Computed values

CSi5 [I-4m2, tetragonal], +2.25% shear strain between [100] and [001]
functional: PET-OMat-S (machine-learned potential)
strain energy per atom: 2.260 meV per atom
tangential stress: 1.887 GPa